Formula, Case, Method, Remark, Result
(101)-oriented α-cristobalite SiO₂ with a single-silanol surface concentration of 4.9 × 10¹⁴ cm⁻², "surface O atom (bonded to Si, and to V of the adsorbate; 0.3 Å below the adsorbate-free surface's top heavy atom) beside the adsorbed product of the step O-VO(OiPr)2* + H2O → O-V(OH)2(OiPr)2* (earlier: VO(OiPr)3 binds at O-H and loses OiPr as iPrOH), adsorbate coverage of 0.61 per nm²", HSE06 ΔSCF on r2SCAN+rVV10 geometries, "its lab check passed, but had no case like this; the product may have lower forms", "O 1s core ionization energy (relative to the vacuum level of the surface with no adsorbate, calibrated using one experimental peak) 536.92 eV; O 1s binding energy shift relative to the substrate peak -1.04 eV"
amorphous Ta₂O₅ bearing 4.7 OH groups per square nanometer, "surface O atom (bonded to 2 Ta; 1.9 Å below the adsorbate-free surface's top heavy atom) beside the adsorbed product of the step O-H* + TaCl5 → O-TaCl4* + HCl, adsorbate coverage of 0.79 per nm²", r2SCAN ΔSCF on r2SCAN+rVV10 geometries, "its lab check passed, but had no case like this; one small patch, and a learned potential made the glass; the surface is metastable, as it has a lower form; the product may have lower forms", "O 1s core ionization energy (relative to the vacuum level of the surface with no adsorbate, calibrated using one experimental peak) 534.66 eV; O 1s binding energy shift relative to the substrate peak -0.57 eV; initial-state O 1s chemical shift referenced to the substrate signal -0.55 eV; final-state term of ΔE_B(O 1s) relative to the substrate peak -0.02 eV"
hydroxylated (11̄02)-oriented α-Al₂O₃ slab with 4.1 singly coordinated and 4.1 bridging OH groups per nm², "O atom (bonded to C, and to Al of the surface; accepting an H bond from O) of intact adsorbed acetic acid, adsorbate coverage of 0.82 per nm²", r2SCAN ΔSCF on r2SCAN+rVV10 geometries, a bond of the surface opens, "O 1s core ionization energy (relative to the vacuum level of the surface with no adsorbate, calibrated using one experimental peak) 536.47 eV; O 1s binding energy shift relative to the substrate peak 0.65 eV; initial-state O 1s chemical shift referenced to the substrate signal 0.17 eV; final-state term of ΔE_B(O 1s) relative to the substrate peak 0.48 eV"
bare GaAs(110) surface, "O atom (bonded to Ru, and to Ga of the surface; one of 2 alike) of intact adsorbed RuO4, adsorbate coverage of 0.74 per nm²", r2SCAN ΔSCF on r2SCAN+rVV10 geometries, "its lab check passed, but had no case like this; partly dissociated, with a bond stretched by over 18%; a bond of the surface opens", "O 1s core ionization energy (relative to the vacuum level of the surface with no adsorbate, calibrated using one experimental peak) 534.38 eV"
hydroxyl-covered monoclinic HfO₂(1̄11) with OH densities of 2.3 nm⁻² (terminal) and 2.3 nm⁻² (bridging), "surface O atom (bonded to Hf, and to Co of the adsorbate; accepting an H bond from O; 0.1 Å below the adsorbate-free surface's top heavy atom) beside the adsorbed product of the step O-H* + CoCp2 → O-Co(C5H5)* + CpH, adsorbate coverage of 0.76 per nm²", HSE06 ΔSCF on r2SCAN+rVV10 geometries, "its lab check passed, but had no case like this; the product may have lower forms; less sure, as electrons probably drifted into a level that the hole pulls down", "O 1s core ionization energy (relative to the vacuum level of the surface with no adsorbate, calibrated using one experimental peak) 533.94 eV; O 1s binding energy shift relative to the substrate peak -1.26 eV"
"hydroxylated monoclinic ZrO2(001), with 7.5 bridging OH per nm²", "surface O atom (bonded to H and 2 Zr, and to Al of the adsorbate; 0.1 Å above the adsorbate-free surface's top heavy atom) beside the adsorbed product of the step O-H* + AlMe2Cl → O-AlMeCl* + CH4, coverage 0.93 per nm²", HSE06 ΔSCF on r2SCAN+rVV10 geometries, "its lab check passed, but had no case like this; the product may have lower forms", "O 1s core ionization energy (relative to the vacuum level of the surface with no adsorbate, calibrated using one experimental peak) 537.18 eV; O 1s binding energy shift relative to the substrate peak 2.13 eV"
amorphous Ta₂O₅ sandwiched between TiN(001) electrodes with 5.2 additional O atoms/nm², O atom (bonded to 1 Al at 1.79 Å and 1 Ta at 1.87 Å with an angle of 144°; bonded to the added Al; 2.0 Å into the amorphous Ta2O5 from the electrode's outer plane) at Al on Ti's site (0.3 Å outside the electrode's outer plane) in a stack, LAK ΔSCF on r2SCAN geometries, atoms' shifts narrowly missed their lab check; one small model of the interface; the oxide's binding energies are probably too high, "O 1s CEBE (zero at E_F, scale calibrated to one measured line) 529.86 eV"
"MIM capacitor with TiN(001) electrodes, amorphous HfO₂ and amorphous SiO₂ dielectrics and 1.7 added O per nm²", O atom (bonded to 3 Hf at 2.07 to 2.45 Å and 1 Ti at 2.10 Å; 3.3 Å from the defect's centre; 2.0 Å into the amorphous HfO2 from the electrode's outer plane) at interstitial H (4.0 Å into the amorphous HfO2 from the electrode's outer plane) in a stack, r2SCAN ΔSCF, "atoms' shifts narrowly missed their lab check; one small model of the interface; the stack has a lower, rebuilt form; includes a wider rearrangement of the stack; the oxide's binding energies are probably too high", "O 1s CEBE (zero at E_F, scale calibrated to one measured line) 531.04 eV"
"hydroxylated anatase TiO2(001), with 4.7 terminal OH per nm²", "surface O atom (bonded to H and 2 Ti; 1.3 Å below the adsorbate-free surface's top heavy atom) beside intact adsorbed Si(nPr)Cl3, coverage 0.78 per nm²", HSE06 ΔSCF on r2SCAN+rVV10 geometries, "its lab check passed, but had no case like this; the real surface's full reconstruction is left out", "O 1s core ionization energy (relative to the vacuum level of the surface with no adsorbate, calibrated using one experimental peak) 537.03 eV; O 1s binding energy shift relative to the substrate peak 1.27 eV"
"OH-covered β-Ga₂O₃(010) (terminal hydroxyl density 5.8 nm⁻², bridging hydroxyl density 5.8 nm⁻²)", "surface O atom (bonded to H and Ga, and to Zn of the adsorbate; 0.2 Å below the adsorbate-free surface's top heavy atom; one of 2 alike) beside the adsorbed product of the step O-H* + O-ZnEt* → (O)2Zn* + C2H6 (earlier: ZnEt2 binds at O-H and loses Et as C2H6), adsorbate coverage of 0.73 per nm²", r2SCAN ΔSCF on r2SCAN+rVV10 geometries, "its lab check passed, but had no case like this; the product may have lower forms", "O 1s core ionization energy (relative to the vacuum level of the surface with no adsorbate, calibrated using one experimental peak) 537.34 eV; O 1s binding energy shift relative to the substrate peak 1.60 eV; initial-state O 1s chemical shift referenced to the substrate signal 0.68 eV; final-state term of ΔE_B(O 1s) relative to the substrate peak 0.92 eV"